First-principles data

DD-r²SCANH predicts that BaHf2O5 (space group C2/m) has a calculated widest gap near the Fermi level of 6.283 eV and a calculated gap between filled and empty levels of 6.283 eV.

r²SCAN predicts that a neutral vacancy on the C sublattice in Sc₄CN (space group P2/m, no. 10) (24-atom cell, from the pure elements) has a formation energy of 2.44 eV.

r²SCAN predicts that the (010) surface plane of Ga₃PAs₂ (space group Cc, no. 9) (5.9 Å film) has a calculated smallest direct gap of 0.775 eV.

GGA-PBEsol predicts that a neutral H interstitial in TiGa (space group P-1) (32-atom cell) (remark: doubtful: it relaxed to a cell whose proportions differ from the given one's by over 8%) has a density of states within about 0.4 eV of the Fermi level of 0.719 states/eV per atom.

AM05 gives TaVSi₂P₂ (space group P4mm, no. 99) a density of states within about 0.4 eV of the Fermi level of 0.261 states/eV per atom.

GGA-PBEsol gives U₄Ir₄TlIn (space group P4/m, no. 83) a calculated band gap of 0.00 eV.

HSE gives the (100) surface plane of Ti₈Si (space group I4/mmm, no. 139) (8.6 Å film) (remark: doubtful: it includes the strain energy of another functional's geometry) a surface energy of 2.09 J/m2.

HSE predicts that Al₁₀As₈BiP (space group P4̄, no. 81) has a formation energy of -0.57 eV/atom.

r²SCAN+SOC predicts that HfSb₂ (space group I4/mcm, no. 140) has a density of states within about 0.2 eV of the Fermi level of 0.221 states/eV per atom.

GGA-PBEsol predicts that the (100) surface plane of CsCuF₃ (space group P4/mbm, no. 127) (9.7 Å film) (remark: doubtful) has a surface energy of 0.23 J/m2.

optB88-vdW gives the (010) surface of RbInP (space group C2/m) (6.2 Å film) an electron affinity of 2.69 eV.

HSE predicts that HgCu₂SbS₄ (space group Fmm2, no. 42) has a calculated band gap of 0.00 eV.